DFT results

orthorhombic La₂Mg (space group Cmcm) (biaxially strained by -0.5% in the (001) plane) was studied in HSE06 hybrid DFT, where its density of electronic states g(E) within roughly 0.2 eV on either side of the Fermi level equals 1.004 states/eV per atom, its energy relative to the unstrained structure equals 0.270 meV per atom and its mean in-plane stress (negative in compression) equals -0.344 GPa.

Ca2SiGeO6 (space group Fm-3m) was studied in MS0, where its atomic volume equals 10 Å³ per atom.

Within mBJ, YIn3O6 (space group R3) is found to have a calculated bandgap of 3.9 eV.

Within PET-OMAD-S (machine-learned potential), cubic AlWTaTi (space group F4̄3m) is found to have an arithmetic mean of the Voigt and Reuss shear moduli of 52.86 GPa, a Young's modulus (Voigt–Reuss–Hill average) of 144.1 GPa, an elastic stiffness constant C11 of 203.4 GPa, an elastic stiffness constant C12 of 160.6 GPa, an elastic stiffness constant C44 of 95.25 GPa and a Poisson's ratio (Voigt–Reuss–Hill average) of 0.363.

MgCd2HgSeTe3 (space group Cm) was studied in AM05, where its hole effective mass m_h* harmonically averaged over directions equals 0.184 m₀ and its mixing enthalpy with respect to Cm MgCd₃SeTe₃ and Cm MgHg₃SeTe₃ equals -0.543 meV per atom.

Within PET-MAD-S 1.6 (machine-learned potential), cubic AlSrF₆ (space group Fm3̄m) (biaxially strained by +3.6% in the (001) plane) is found to have an energy relative to the unstrained structure of 18.63 meV per atom and a mean in-plane stress (negative in compression) of 4.050 GPa.

SrCaMgPAs (space group Cmc21) (at 1 GPa) was studied in r2SCAN+rVV10, where its calculated bandgap equals 1.5 eV.

Within r2SCAN meta-GGA, cubic InPb₃O (space group Pm3̄m) is found to have a formation energy from the elements of -0.3 eV/atom.